Crystal  Space group  System  Method  Mean lateral strain ε_lat [%]
PbAlGeH  P3m1  +1.5% uniaxial strain along [0001]  DFT (PBEsol)  -0.308
GaScO3  R-3, #148  under uniaxial strain of -0.75% in the [11-20] direction  DFT (PBEsol)  0.272
ordered LiTa0.5Nb0.5O3  R-3, #148  under uniaxial strain of +1.6% in the [1-100] direction  DFT (PBE)  -0.341
ZrMoN2  P-3m1, #164  under uniaxial strain of -1% in the [1-100] direction  DFT (PBE)  0.239
α-Ga2O3  R-3c, #167  under uniaxial strain of -1.2% in the [11-20] direction  DFT (PBEsol)  0.419
Hf2CN  R-3m, #166  under uniaxial strain of -0.5% in the [100] direction  DFT (PBE)  0.107
ordered Hf0.5Zr0.5N  P-6m2, #187  under uniaxial strain of -2.25% in the [1-100] direction  DFT (PBEsol)  0.516
Pt5S7Se3  P3m1  -1.6% uniaxial strain along [1-100]  rev-vdW-DF2  0.879
ordered Sn0.5Si0.5C  P3m1, #156  under uniaxial strain of +3% in the [1-100] direction  DFT (PBEsol)  -0.538
Mn3Fe3GaBi  P-6m2, #187  under uniaxial strain of -2% in the [0001] direction  DFT (PBE)  0.589
ordered In0.6Ga0.4P  R3m, #160  under uniaxial strain of +1.5% in the [11-20] direction  DFT (PBEsol)  -0.392
Zn2SbBr  P3m1, #156  under uniaxial strain of +2% in the [1-100] direction  PBE+D3(BJ)  -0.774
ordered GaTe0.125Se0.875  P3m1, #156  under uniaxial strain of +1% in the [11-20] direction  PBE+D3(BJ)  -0.230
ordered RuGe0.25Si0.75  R3, #146  under uniaxial strain of +2.4% in the [0001] direction  r2SCAN meta-GGA  -0.530
CdI2-type FeBr2  P-3m1, #164  under uniaxial strain of +2% in the [11-20] direction  rev-vdW-DF2  -0.512
YSc2InN4  I4/mmm, #139  under uniaxial strain of -3% in the [110] direction  DFT (PBE)  0.686